Computed values

When Y6BiSb3Te2 (C2/m) is calculated with r2SCAN+rVV10 (remark: metallic, and in good metals electrons carry most of the heat), the bulk over shear modulus is 1.64, the longitudinal sound speed is 4.32 km/s, the transverse sound speed is 2.51 km/s, the mean sound speed is 2.78 km/s, the Debye temperature is 267 K and the minimum lattice thermal conductivity is 0.54 W/(m K).
When La₄In (I4/m) is calculated with r²SCAN, the elastic constant (C11) is 59.9 GPa, the elastic constant (C12) is 25.9 GPa, the elastic constant (C13) is 24.4 GPa, the elastic constant (C33) is 58.1 GPa, the elastic constant (C44) is 23.9 GPa and the elastic constant (C66) is 19.0 GPa.
We ran r²SCAN on TaSb₃O₈ (Pc) and found that its electrons per atom (filled shells, O 2p) is 5.0 and its band centre from the valence band top (filled shells, O 2p) is -3.03 eV.
When SrCaAl (Pnma) is calculated with r²SCAN, the states at the Fermi level is 0.73 per eV per atom.
When NiCu4Zn5 (P4/mmm) is calculated with r²SCAN, the electrons per atom (filled shells, Ni 3d) is 9.1, the band centre from the Fermi level (filled shells, Ni 3d) is -1.79 eV, the electrons per atom (filled shells, Cu 3d) is 9.8, the band centre from the Fermi level (filled shells, Cu 3d) is -3.43 eV, the electrons per atom (filled shells, Zn 3d) is 10 and the band centre from the Fermi level (filled shells, Zn 3d) is -7.69 eV.
We ran r²SCAN on Rh₅ZnGa₆ (Immm) and found that its states at the Fermi level per eV per atom of its element (Rh 4d) is 0.31, its states at the Fermi level per eV per atom of its element (Zn 3d) is 0.010, its states at the Fermi level per eV per atom of its element (Ga 4s) is 0.047 and its states at the Fermi level per eV per atom of its element (Ga 4p) is 0.16.
We ran r2SCAN+U+rVV10 shifted to the HSE06 gap on MnAlBr6 (C2/m) and found that its calculated onset above band gap is 0.10 eV, its onset of direct absorption at 10 per μm is 1.75 eV, its direct absorption at 589 nm is 8.7 per μm and its efficiency of an ideal solar cell 0.5 μm thick by direct absorption is 29.1 %.
We ran r²SCAN on Ba₂CaSi₂O₆ (R-3m) and found that its electrons per atom (filled shells, Ba 5p) is 5.9, its band centre from the valence band top (filled shells, Ba 5p) is -12.49 eV, its electrons per atom (filled shells, Si 3p) is 1.3, its band centre from the valence band top (filled shells, Si 3p) is -4.05 eV, its electrons per atom (filled shells, O 2p) is 5.2 and its band centre from the valence band top (filled shells, O 2p) is -3.09 eV.
We ran r2SCAN+rVV10 shifted to the HSE06 gap on KCu₂TcCl₈ (P-1) and found that its refractive index at long wavelengths is 2.28, its electronic permittivity is 5.19, its refractive index at 589 nm is 2.19, its birefringence at long wavelengths is 0.492, its birefringence at 589 nm is 0.450 and its onset of direct absorption at 1 per μm is 1.00 eV.
When Gd2SiI2 (P-3m1) is calculated with HSE, the calculated least direct gap is 0.41 eV and the calculated band gap with spin-orbit coupling is 0.35 eV.
We ran r²SCAN on Zr₃Co₃Zn (Cmcm) and found that its plasma frequency is 3.23 eV, its rms Fermi velocity is 3.23 ×10⁵ m/s, its resistivity times mean free path is 16.6 ×10⁻¹⁶ Ω m², its lowest plasma frequency is 2.16 eV, its highest plasma frequency is 4.29 eV and its resistivity times mean free path along best axis is 10.4 ×10⁻¹⁶ Ω m².
We ran r²SCAN on Cs₇Nb(SO₄)₆ (R-3) and found that its electrons per atom (filled shells, Cs 5p) is 6.0, its band centre from the valence band top (filled shells, Cs 5p) is -5.76 eV, its electrons per atom (filled shells, Nb 4d) is 2.6, its band centre from the valence band top (filled shells, Nb 4d) is -4.79 eV, its electrons per atom (filled shells, S 3p) is 1.2 and its band centre from the valence band top (filled shells, S 3p) is -5.72 eV.
We ran r2SCAN+rVV10 shifted to the HSE06 gap on BaTe₂F₁₀ (C2/c) and found that its onset of direct absorption at 1 per μm is 6.69 eV, its calculated onset above band gap is 0.14 eV, its onset of direct absorption at 10 per μm is 6.77 eV, its direct absorption at 589 nm is 0.00 per μm and its efficiency of an ideal solar cell 0.5 μm thick by direct absorption is 0.0 %.
When the 237Np Mössbauer spectrum of Tl4Y3NpSe8 (R-3m) is calculated with r2SCAN+rVV10, the isomer shift against NpAl2 (Np) is 21 mm/s.
When BiSc₂WO₈ (Cmmm) is calculated with r²SCAN, the unscreened plasma energy of free electrons is 2.79 eV, the least unscreened plasma energy over polarisations is 0.15 eV, the lowest plasmon is 1.35 eV, the interband onset is 2.00 eV, the width of clear window above plasmon is 0.65 eV and the sunlight absorbed by an opaque piece is 73 %.
We ran r2SCAN+rVV10 on K₂Er₂PaS₆ (C2/m) and found that its net moment without 4f moments is 1 μB per formula unit and its magnetisation without 4f moments is 0.038 T.